Simulation summary

Formula, Symmetry, Case, Functional, Remark, Cleavage energy [J m-2]
tetragonal Si2CO2, "I-4m2, #119", "two-dimensional (2D) nanosheet, 2 layers thick", LDA, -, 0.2
orthorhombic SnO, "Pmn21, #31", "two-dimensional (2D) nanosheet, 2 layers thick", rev-vdW-DF2, -, 0.3
monoclinic HfSnS2Se2, "P2/m, #10", "two-dimensional (2D) nanosheet, 4 layers thick", PBE+D3(BJ), -, 0.4
ZnTiSb2, R3m, "sheet, 3 layers", PBE+D3(BJ), -, 0.6
1T-HfSe2, "P-3m1, #164", "two-dimensional (2D) nanosheet, 5 layers thick", LDA, -, 0.3
monoclinic ZrSn2S6, "C2/m, #12", "two-dimensional (2D) nanosheet, 2 layers thick", PBE+D3(BJ), -, 0.3
trigonal ZrSeTe, "P-3m1, #164", "two-dimensional (2D) nanosheet, 2 layers thick", PBE+D3(BJ), -, 0.5
monoclinic In2Ga4SeS5, "Cm, #8", "two-dimensional (2D) nanosheet, 1L", PBE+D3(BJ), -, 0.3
rhombohedral InSe, -, "two-dimensional (2D) nanosheet, 3 layers thick", r2SCAN+D3(BJ), -, 0.3
hexagonal ordered GaTe0.5Se0.5, "P63mc, #186", "two-dimensional (2D) nanosheet, 4 layers thick", PET-MAD-S 1.6+D3(BJ) (machine-learned potential), -, 0.3
orthorhombic GeS, "Pnma, #62", "two-dimensional (2D) nanosheet, 2 layers thick", rev-vdW-DF2, -, 0.5
Bi2OS2, P4/nmm, "sheet, 2 layers", rev-vdW-DF2, -, 0.6
GaS, R-3m, "sheet, 4 layers", PBEsol+D3(BJ), -, 0.5
4H-SnS2, P63mc, "sheet, 1 layer", PBE+D3, -, 0.3
monoclinic ScNbSe4, "P2/m, #10", "two-dimensional (2D) nanosheet, 2 layers thick", rev-vdW-DF2, -, 0.4
SnCuO2, P4mm, "sheet, 1 layer", PBEsol, doubtful: it includes the strain energy of another functional's geometry, 0.1
hexagonal WSTe, "P63mc, #186", "two-dimensional (2D) nanosheet, 1L", PBE+D3(BJ), -, 0.7